BiNa2Rb (space group Pmmn)
functional: DFT-HSE06
remark: doubtful: it includes the strain energy of another functional's geometry
relative energy vs. the Fm-3m polymorph: -9.14 meV atom⁻¹

Ba2BiTaO6 (space group C2/m)
functional: AM05
remark: doubtful: it includes the strain energy of another functional's geometry
relative energy vs. the Fm-3m polymorph: -17.80 meV atom⁻¹

NbMnSr2O6 (space group Fm-3m), started as I4/mmm
functional: MACE-MPA-0 (machine-learned potential)
remark: doubtful: the cell's symmetry or starting geometry may have kept it from a lower structure
relative energy vs. the Fm-3m polymorph: 0.00 meV atom⁻¹